Computed values

crystal  case  theory  remark  out-of-plane polar cation-anion offset in cation plane 2 [Å]  out-of-plane polar cation-anion offset in cation plane 3 [Å]  out-of-plane polar cation-anion offset in cation plane 4 [Å]  out-of-plane polar cation-anion offset in cation plane 5 [Å]  out-of-plane polar cation-anion offset in cation plane 6 [Å]  out-of-plane polar cation-anion offset in cation plane 7 [Å]
short-circuited TaN(111)/Hf0.5Zr0.5O2(001)/TaN(111) capacitor with a polar Pca2_1 film and N-terminated electrodes  8 cation planes thick, ordered alloy, rock-salt TaN strained to fit the film, abrupt single-domain model, polarization counted from cubic fluorite, polarity named as it started, planes counted from the interface that the polarization points away from  r2SCAN+rVV10  not checked against measurements; the film didn't stay uniform, so its phase and any polarization are only the starting ones; an electrode reconstructed  0.53  0.54  0.55  0.55  0.56  0.56
short-circuited RuO2(100)/Hf0.5Zr0.5O2(001)/RuO2(100) capacitor with a polar Pca2_1 film and O-terminated electrodes  8 cation planes thick, ordered alloy, rutile RuO2 strained to fit the film, abrupt single-domain model, polarization counted from cubic fluorite, polarized from bottom to top, with one O moved from the film's outermost layer into the electrode at the top interface, one per 79 Å², neutral cell, planes counted from the interface that the polarization points away from  r2SCAN+rVV10  not checked against measurements; the moved atom left the layer that it was put in; the defect is spread over several sites; the film became distorted at an interface  0.08  0.17  0.17  0.18  0.18  0.18
a shorted capacitor of polar (Pca21) HfO2 (001) between Ni-ended NiSi2(001) electrodes  8 cation planes thick, fluorite-type NiSi2 strained to fit the film, abrupt single-domain model, polarization counted from cubic fluorite, planes counted from the interface that the polarization points away from  r2SCAN+rVV10  not checked against measurements; the electrode is strained by up to 6.7%  0.30  0.31  0.31  0.31  0.32  0.35
shorted capacitor of polar (Pca21) Hf0.5Zr0.5O2 (001) on Ti-ended TiN(111) and under W(110)  8 cation planes thick, ordered alloy, rock-salt TiN and bcc W strained to fit the film, abrupt single-domain model, polarization counted from cubic fluorite, polarized toward the top interface, planes counted from the interface that the polarization points away from  r2SCAN+rVV10  not checked against measurements  0.31  0.32  0.33  0.33  0.34  0.34
short-circuited RuO2(100)/HfO2(001)/RuO2(100) capacitor with a polar Pca2_1 film and O-terminated electrodes  8 cation planes thick, rutile RuO2 strained to fit the film, abrupt single-domain model, polarization counted from cubic fluorite, planes counted from the interface that the polarization points away from  r2SCAN+rVV10  not checked against measurements; an electrode reconstructed  0.14  0.21  0.21  0.21  0.21  0.20
a shorted capacitor of polar (Pca21) Hf0.5Zr0.5O2 (001) between Mo(110) electrodes  8 cation planes thick, ordered alloy, bcc Mo strained to fit the film, abrupt single-domain model, polarization counted from cubic fluorite, polarized from bottom to top, with one O moved from the film's outermost layer into the electrode at the bottom interface, one per 79 Å², neutral cell, planes counted from the interface that the polarization points away from  r2SCAN+rVV10  not checked against measurements; the moved atom left the layer that it was put in  0.27  0.28  0.29  0.29  0.29  0.29